Simulation summary

When AgCdF3 (Pm-3m) is calculated with DFT (PBEsol), the bulk elastic modulus is 72 GPa. We ran DFT (PBEsol) on ZrTa2C (Cmmm) and found that its ΔEf is -0.4 eV atom⁻¹.